DFT results

Ruddlesden-Popper K<sub>3</sub>Mn<sub>2</sub>F<sub>7</sub> was studied in r²SCAN+U, where its maximum local moment m<sub>max</sub> equals 4.22 μB, its μ_0M_s equals 0.00 T and its energy by which FM order is favored over the best competing order equals -28 meV per magnetic atom.